DFT results

## ZrSnC2 in P3m1
DFT-PBEsol results
remark: doubtful
electron effective mass: 0.65 m_e

## Rb2HgTe in Fm-3m
LMBJ results
remark: doubtful
electron effective mass: 0.45 m_e

## orthorhombic ordered Mg0.2Cd0.4Zn0.4Se in Imm2, orthorhombic
DFT-r2SCAN results
electron effective mass: 0.14 m_e

## NaLiSe in P4/nmm
PBEsol+SOC results
electron effective mass: 0.23 m_e

## monoclinic HgPbSrO2ICl in Cm, monoclinic
optB88-vdW results
electron effective mass: 1.11 m_e

## rhombohedral RaB2H6 in R3m, rhombohedral
DFT-r2SCAN results
electron effective mass: 0.89 m_e

## orthorhombic NbNa3S2Se2 in Fmm2, orthorhombic
DFT-r2SCAN results
electron effective mass: 1.45 m_e

## In2GaAl3P6 in P31m
DFT-PBEsol results
electron effective mass: 0.32 m_e

## RbTlSe in R3m
DFT-r2SCAN results
electron effective mass: 0.48 m_e

## tetragonal ZnCu2Br4 in I-42m, tetragonal
GFN1-xTB (tight binding) results
electron effective mass: 0.75 m_e

## RbNa2NbO4 in I-42m
TASK results
electron effective mass: 3.61 m_e

## rhombohedral La2SH4 in R-3m, rhombohedral
r2SCAN+SOC results
remark: doubtful
electron effective mass: 0.84 m_e

## orthorhombic ordered Ba0.75Ca0.25Te in Cmmm, orthorhombic
GLLB-SC results
remark: doubtful
electron effective mass: 0.40 m_e

## rhombohedral SnMgPb2Te4 in R3m, rhombohedral
DFT-PBEsol results
electron effective mass: 0.15 m_e

## rhombohedral SnAs2Te4 in R-3m, rhombohedral
DFT-r2SCAN results
remark: doubtful: the gap is so narrow that the bands may be inverted
electron effective mass: 0.05 m_e

## cubic MnFr2I6 in Fm-3m, cubic
HISS results
electron effective mass: 0.33 m_e